Computed values

r²SCAN predicts that a Ga atom (bonded to 4 O; 2.96 Å from the defect) at interstitial H (charge -1; as a hydroxyl; nearest metals Ga at 2.5 Å, Ga at 2.6 Å, Zn at 2.6 Å, Ga at 2.8 Å and Zn at 2.9 Å) in a-InGaZnO4 (cooling rate 270 K/ps) (remark: such values missed their lab check; a learned potential made the glass; it may ionize in a larger cell; metals trap two of the electrons, and in HSE06 such forms are almost never as stable as charge +1) has a quadrupole interaction constant C_Q of the ⁷¹Ga nucleus of 16.7 MHz and an electric field gradient asymmetry parameter of 0.56.